Simulation summary

With r²SCAN, we obtain for orthorhombic K3Tl3Bi2 in Cmcm a ΔHf of -0.34 eV per atom.

With r²SCAN, we obtain for Zr2PdSb3 in P-4m2 a density of 8.04 g cm⁻³, an E_compound − E_competing phases of 87 meV/atom, a cohesive energy of the solid of 4.52 eV per atom and a DOS at EF of 0.45 per eV per atom.